Q: What does r2SCANh give for TlCaSn$_{2}$(SO$_{4}$)$_{6}$ in R3, No. 146?
A: The total magnetic moment per atom is 0.00 Bohr magnetons per atom.

Task: estimate the r2SCAN+U result for Co$_{8}$(IO$_{3}$)(SO$_{4}$)$_{7}$F in Cm, No. 8.
Answer: total magnetic moment per atom 0.00 Bohr magnetons per atom

Task: estimate the r²SCAN result for Zr$_{3}$ZnO in Cmcm, No. 63.
Answer: total magnetic moment per atom 0.00 Bohr magnetons per atom

Q: What does r2SCAN+U give for Ni5Co3O8 in Im-3m?
A: The total magnetic moment per atom is 0.00 Bohr magnetons per atom.

Task: estimate the r2SCAN+rVV10 result for GeSeS in I4$_{1}$/acd, No. 142.
Answer: total magnetic moment per atom 0.00 Bohr magnetons per atom

Q: What does r²SCAN give for Pd$_{3}$Zn$_{10}$ in I$\bar{4}$2m, No. 121?
A: The total magnetic moment per atom is 0.00 Bohr magnetons per atom.

Q: What does r²SCAN give for Ni4O7 in P3m1?
A: The total magnetic moment per atom is 0.00 Bohr magnetons per atom.

Q: What does r²SCAN give for PrIrSi in P4/nmm, No. 129 (remark: 4f moments left out)?
A: The total magnetic moment per atom is 0.00 Bohr magnetons per atom.